We ran DFT (r2SCAN) on Rb2Ba4Nb11O22 (I4/mmm) and found that its ρ is 6.35 g cm⁻³, its E_hull (compound itself excluded from the hull) is 9 meV per atom, its cohesive energy per atom is 6.44 eV per atom and its total density of states (TDOS) at EF is 0.17 per eV per atom. When Cs7Sc15S18 (R-3) is calculated with r2SCAN+rVV10, the theoretical bandgap energy is 0.0 eV. We ran r2SCAN+rVV10 on orthorhombic Al2Te2Se (Cmc21, #36) and found that its ρ is 4.35 g cm⁻³, its E_hull (compound itself excluded from the hull) is 52 meV per atom and its cohesive energy per atom is 3.67 eV per atom. When orthorhombic Rb4W4O13 (Cmcm, #63) is calculated with DFT (r2SCAN), the ρ is 7.36 g cm⁻³, the E_hull (compound itself excluded from the hull) is 81 meV per atom, the cohesive energy per atom is 5.69 eV per atom and the total density of states (TDOS) at EF is 0.17 per eV per atom. When ZnTiN2 (Cm) is calculated with r2SCAN+rVV10, the theoretical bandgap energy is 2.2 eV. When rhombohedral Ta20N19 (R-3m, #166) (compare: mixture) is calculated with PBEsol against the same mixture relaxed again, the formation energy with respect to competing phases (PBEsol) is 31 meV per atom. We ran DFT (r2SCAN) on CoIr3 (Pm-3m) and found that its bulk modulus K is 318 GPa. When Cs2SiAs2 (P42/mcm) is calculated with r2SCAN+rVV10, the total magnetic moment per atom is 0.0 μB/atom. When trigonal CaYSi2Te6 (P312, #149) is calculated with r2SCAN+rVV10, the ρ is 4.84 g cm⁻³, the E_hull (compound itself excluded from the hull) is 88 meV per atom, the cohesive energy per atom is 3.90 eV per atom and the total density of states (TDOS) at EF is 0.72 per eV per atom. We ran DFT (r2SCAN) on orthorhombic Ba2RhPd (Pmma, #51) and found that its modulus of rigidity (G) is 13 GPa and its Young's modulus (Y) is 35 GPa. When tetragonal Ba24Co7O36(CO4) (P-4m2, #115) is calculated with r2SCAN+U, the bulk modulus K is 78 GPa. When orthorhombic Y12RuGe8Si3(001) surface (Amm2, #38) is calculated with RPBE, the RPBE-calculated nitrogen adsorption energy ΔE_N* is -0.90 eV. We ran DFT (r2SCAN) on monoclinic Li4CaW3O12 (P2/c, #13) (remark: with most of the surface rearranged) and found that its elongation of the Wulff shape is 1.5, its flatness of the Wulff construction is 1.21, its dominant facet family's share of the equilibrium crystal shape (ECS) area is 43 %, its mean specific surface energy of the Wulff polyhedron is 0.43 J/m², its E_f of a 5 nm nanoparticle is -2.488 eV per atom and its sphericity (Wulff construction) is 0.82. We ran DFT (r2SCAN) on the (112) surface of SmTc2Si2 (I4/mmm) and found that its work function is 4.2 eV. We ran DFT (r2SCAN) on hexagonal ZrW3N6 (P63/mcm, #193) and found that its bulk modulus K is 238 GPa. We ran DFT (r2SCAN) on the (-121) surface of Al2Ge2O7 (P-1) and found that its surface energy γ is 1.4 J/m².